formula & system & functional & remark & initial-state contribution to the O 1s binding energy shift from the average over O atoms in the defect-free film [eV] & change in the atom's initial-state O 1s binding energy on introducing the defect [eV] \\
\hline
reduced-density amorphous InGaZnO4 (ρ = 5.53 g cm⁻³) & O atom (bonded to 1 In, 1 Ga and 1 Zn; to 2 In, 1 Ga and 1 Zn without the defect; 2.94 Å from the defect) at an O vacancy holding one H (charge +1; as H on metal; the missing O was bonded to 1 In and 2 Ga; nearest metals Ga at 1.7 Å, In at 2.2 Å, Ga at 2.5 Å, Zn at 3.0 Å and Ga at 3.5 Å) & r²SCAN & not checked against measurements; a learned potential made the glass; without the cell's charged background, about 0.2 eV higher per unit of positive charge; with the core hole its sign may differ & 0.24 & -0.09 \\